DFT results

Crystal, Space group, Theory, Formation energy from the elements [eV/atom]
orthorhombic Sn₂I₃Br, "Pmn2₁, no. 31", r2SCAN+rVV10, -0.58
tetragonal Ag₃Ru₂Sc₃, "P4/mmm, no. 123", r2SCAN meta-GGA, -0.43